Computed values

## TiSi2 (space group Fddd), free-standing 1.24 nm thick (010) film, with a the shortest axis and c the longest, 18 atomic layers, both faces Si-terminated and cut 0.72 Å above the next Ti layer, with 4.9 N atoms/nm² adsorbed in an ordered layer on the top face, 300 K, current along [100]
PBEsol on rescaled r²SCAN geometries results
remark: not checked against measurements; partly reconstructed from the ideal cut
Sharvin conductance per unit width with EF shifted by -0.2 eV: 7.67 G₀/nm
Sharvin conductance per unit width with EF shifted by -0.1 eV: 7.41 G₀/nm
Sharvin conductance per unit width with EF shifted by +0.1 eV: 6.88 G₀/nm
Sharvin conductance per unit width with EF shifted by +0.2 eV: 7.07 G₀/nm

## MoF6 adsorbed on Si0.5Ge0.5(100) with OH on the Si and H on the Ge of each dimer, on alternate sides of the row, molecular adsorbate, areal density 0.82 nm⁻²
r²SCAN+rVV10 results
remark: the gap nearly closes, so it's sensitive to the cell and method; one random arrangement of the alloy; at best metastable, as a reacted form is lower in r2SCAN+rVV10
net Bader charge of the adsorbate: -0.77 e
vacuum energy level shift on adsorption: 1.58 eV
absolute value of the Hirshfeld magnetic moment on the adsorbate: 0.79 μ_B